Calculated properties

ωB97M-V//ωB97X-D3(BJ) gives the gas-phase dissociative ionization e⁻ + Al(NMe2)3 → Al(NMe2)2⁺ + NMe2 + 2 e⁻ (remark: not checked against measurements) a 0 K thermochemical limit for the reaction of 10.22 eV. PBE0-D3(BJ)//ωB97X-D3(BJ) gives the gas-phase electron-impact dissociative ionization CHI2 + e⁻ → I⁺ + CHI + 2e⁻ (remark: not checked against measurements; a ground state's spin is unsure) a 0 K thermochemical limit for the reaction of 13.11 eV. ωB97M-V//ωB97X-D3(BJ) gives the gas-phase dissociative ionization e⁻ + BClBr → BCl⁺ + Br + 2 e⁻ (remark: not checked against measurements) a 0 K thermochemical limit for the reaction of 12.45 eV. B2GP-PLYP-D3(BJ)//ωB97X-D3(BJ) predicts that the gas-phase dissociative ionization e⁻ + AlMe(OH2) → Al(OH2) + CH3⁺ + 2 e⁻ (remark: not checked against measurements; a structure keeps a stray imaginary mode) has a 0 K thermochemical limit for the reaction of 12.70 eV. CCSD(T)//ωB97X-D3(BJ) predicts that the gas-phase DEA reaction PH(NH2) + e⁻ → P(NH2) + H⁻ (remark: not checked against measurements; a structure keeps a stray imaginary mode; a ground state's spin is unsure) has a 0 K thermochemical limit for the reaction of 2.49 eV. PBE0-D3(BJ)//ωB97X-D3(BJ) predicts that the gas-phase dissociative electron attachment e⁻ + Rh(hfac)(cod) → Rh(hfac)⁻ + cod (cod: 1,5-cyclooctadiene, hfac: hexafluoroacetylacetonato) (remark: not checked against measurements) has a 0 K thermochemical limit for the reaction of 2.11 eV. CCSD(T)//ωB97X-D3(BJ) gives the gas-phase DEA reaction Rh(O)H + e⁻ → RhO + H⁻ (remark: not checked against measurements; some of this molecule's thresholds have a large triples correction) a 0 K thermochemical limit for the reaction of 1.87 eV. ωB97M-V//ωB97X-D3(BJ) gives the gas-phase dissociative electron attachment e⁻ + Mo(MeCp)(CO) → Mo(CO) + MeCp⁻ (remark: not checked against measurements; a ground state's spin is unsure) a 0 K thermochemical limit for the reaction of 2.49 eV. PBE0-D3(BJ)//ωB97X-D3(BJ) predicts that the gas-phase dissociative ionization e⁻ + Sb(iPr)Cl2 → Sb(iPr)Cl + Cl⁺ + 2 e⁻ (remark: not checked against measurements) has a 0 K thermochemical limit for the reaction of 16.44 eV. CCSD(T)//ωB97X-D3(BJ) predicts that the gas-phase dissociative electron attachment e⁻ + iPr-fmd → (CH3)2CHNCNCH(CH3)2⁻ + H (parent molecule: the neutral radical of the N,N'-diisopropylformamidinato ligand) (remark: not checked against measurements) has a 0 K thermochemical limit for the reaction of 1.84 eV. r²SCAN-D4//ωB97X-D3(BJ) predicts that the gas-phase DEA reaction OsO2Cl + e⁻ → OsO2 + Cl⁻ (remark: not checked against measurements) has a 0 K thermochemical limit for the reaction of 0.67 eV. r²SCAN-D4//ωB97X-D3(BJ) gives dissociative electron ionisation of an isolated TeO3 molecule into TeO2⁺, atomic oxygen and 2 outgoing electrons (remark: not checked against measurements) a 0 K thermochemical limit for the reaction of 12.65 eV. B2GP-PLYP-D3(BJ)//ωB97X-D3(BJ) gives the gas-phase dissociative ionization e⁻ + CHFBr2 → CFBr2⁺ + H + 2 e⁻ (remark: this method's mean absolute error is over its lab check's limit) a 0 K thermochemical limit for the reaction of 11.98 eV. CCSD(T)//ωB97X-D3(BJ) gives the gas-phase dissociative ionization e⁻ + AlH3(OH2) → AlH2(OH2)⁺ + H + 2 e⁻ (remark: not checked against measurements) a 0 K thermochemical limit for the reaction of 9.31 eV. B2GP-PLYP-D3(BJ)//ωB97X-D3(BJ) gives the gas-phase dissociative ionization e⁻ + Mo(tBu)F5 → Mo(tBu)F4⁺ (as loosely held pieces) + F + 2 e⁻ (remark: not checked against measurements) a 0 K thermochemical limit for the reaction of 11.45 eV. r²SCAN-D4//ωB97X-D3(BJ) gives the gas-phase dissociative ionization e⁻ + AlMe2(OSiH3) → AlMe(OSiH3)⁺ + CH3 + 2 e⁻ (remark: not checked against measurements) a 0 K thermochemical limit for the reaction of 9.95 eV.